B2 PdAl (space group Pm-3m) / PBE / unit-cell edge length a 3.076 angstrom [measured: a = 3.043 Å (CsCl type, high-temperature modification, X-ray diffraction)]
CsCl-type SrCd, (110) surface plane, 16.9 Å thick layer / r2SCAN / surface energy σ 0.58 J/m2
HfTiO4 (space group P21, no. 4), (001) surface plane, 10.1 Å thick layer / PBE / ionization energy 4.44 eV
ScVC2 (space group R-3m) / PET-OMat-S (machine-learned potential) / atomic volume 10.6 Å³ per atom